solid Mg(C14H29N2Si)2 (C14H29N2Si has SMILES C[Si](C)(CN1CCCCC1)[N-]C1CCCCC1) (molecular crystal, space group P2/c, 4 formula units per primitive cell) was studied in rev-vdW-DF2, where its mean Mg-N bond length equals 2.117 Å, its shortest intermolecular H-H contact equals 2.01 Å, its shortest intermolecular C-H contact equals 2.93 Å and its shortest intermolecular C-C contact equals 3.73 Å.